Task: estimate the r²SCAN+rVV10 result for the etch step *Ta + *F → TaF(g) (the Ta is an adatom, and takes F from the terrace) on Ta(110) with 0.8 F/nm² on the terrace (surface unit cell of 1.23 nm²).
Answer: r(Ta-F) at the TS, bond formed 2.38 Å, Ta-F distance at the transition state, a bond that the reaction breaks, shorter of two 2.25 Å, Ta-F distance at the transition state, a bond that the reaction breaks, longer of two 2.54 Å and ω_imag at the TS, lower bound on its absolute value 128 cm-1